Simulation summary

Q: What does SevenNet-0 (machine-learned potential) give for nitrogen-site oxygen (ON) (site 4 of 5) in ordered Sc0.4In0.4Ga0.2N (space group Cm) (1/15 substitution)?
A: The energy of substitution is -2.35 eV.

Q: What does PET-OMat-S (machine-learned potential) give for aluminum-site silicon (SiAl) in AlGa2AsSb2 (space group Imm2) (1/5 substitution)?
A: The energy of substitution is 1.20 eV.

Q: What does DFT-PBEsol give for indium-site tin (SnIn) (site 3 of 3) in ordered In1.5Ga0.5S3 (space group R3) (1/9 substitution)?
A: The energy of substitution is 0.75 eV.

Task: estimate the PET-OMat-S (machine-learned potential) result for aluminum-site gallium (GaAl) (3-fold site) in Al2NP (space group P3m1) ((0001) biaxial strain ε_∥ = -0.5% (ordered-cell indexing), 1 of 18 sublattice sites).
Answer: energy of substitution 1.22 eV

Q: What does PET-MAD-S 1.6 (machine-learned potential) give for carbon-site arsenic (AsC) (site 3 of 5) in ordered Sn0.2Si0.8C (space group R3m) (1/20 substitution)?
A: The energy of substitution is 1.69 eV.

Task: estimate the DFT-PBE result for Co substituting for Ru in LaRu2P2 (space group I4/mmm) (1 in 10) (remark: doubtful: it includes the strain energy of another functional's geometry).
Answer: energy of substitution 0.22 eV

Q: What does DFT (LDA) give for selenium-site chlorine (ClSe) (next to 2 Ti and 1 Zr) in a sheet of ordered Zr0.5Ti0.5Se2 (1/24 substitution) (remark: doubtful: it includes the strain energy of another functional's geometry)?
A: The energy of substitution is -1.26 eV.

Q: What does DFT (LDA) give for S substituting for P in In4N3P (space group P-43m) (1 in 4) (remark: doubtful: it includes the strain energy of another functional's geometry)?
A: The energy of substitution is -1.48 eV.

Task: estimate the DFT-PBE result for Sn substituting for Sb in AlSb (space group F-43m) (1 in 16) (remark: doubtful: it includes the strain energy of another functional's geometry).
Answer: energy of substitution 1.13 eV

Task: estimate the DFT-PBE result for Ga substituting for Sc in ScZnInO4 (space group Imma) (1 in 4).
Answer: energy of substitution 4.17 eV

Task: estimate the r2SCAN+rVV10 result for Bi substituting for Mo in MoVSe4 (space group P-6m2) (1 in 4) (remark: doubtful: it includes the strain energy of another functional's geometry).
Answer: energy of substitution 5.09 eV

Task: estimate the DFT-PBEsol result for Ge substituting for N (site 1 of 2) in β-Si3N4 (space group P63/m) (1 in 16).
Answer: energy of substitution 7.01 eV

Q: What does r2SCAN+rVV10 give for molybdenum-site niobium (NbMo) in MoTaS4 (space group P-6m2) (1/4 substitution)?
A: The energy of substitution is -0.81 eV.

Q: What does DFT (LDA) give for silicon-site gallium (GaSi) (site 2 of 3) in ordered Ge0.25Si0.75O2 (space group Pmmm) (1/12 substitution) (remark: doubtful: it includes the strain energy of another functional's geometry)?
A: The energy of substitution is 4.49 eV.

Task: estimate the PET-OMat-S (machine-learned potential) result for titanium-site niobium (NbTi) in Re2TaTi (space group Fm-3m) (1/8 substitution).
Answer: energy of substitution 0.25 eV

Q: What does MACE-MPA-0 (machine-learned potential) give for titanium-site iron (FeTi) in ordered Zr0.5Ti0.5N (space group R-3m) (1/7 substitution)?
A: The energy of substitution is 3.71 eV.